Computed values

At the DD-RSH-CAM level, a Ce-for-Al substitution in GaAl7N8 (space group Cm) (ordered alloy, Wyckoff position 4b, coordinated by 4 N at an average distance of 1.89 Å) shows a distance from the Ce atom to its nearest neighbour, N (charge +1) of 2.14 Å, a displacement of the Ce atom from the lattice site (charge +1) of 0.06 Å, a distance from the Ce atom to its nearest neighbour, N (charge 0) of 2.23 Å and a displacement of the Ce atom from the lattice site (charge 0) of 0.02 Å.